CoGe2F6 (C2/c, #15) by r2SCAN+U -> magnetic moment per atom 0.33 μ_B/atom
NaBa3RuO6 (R-3c) by r2SCAN meta-GGA -> magnetic moment per atom 0.00 μ_B/atom
CaCu3Rh4O12 (Im-3, #204) by r2SCAN meta-GGA -> magnetic moment per atom 0.05 μ_B/atom
CdCl2-type cobalt chloride by r2SCAN+U+rVV10 -> magnetic moment per atom 0.00 μ_B/atom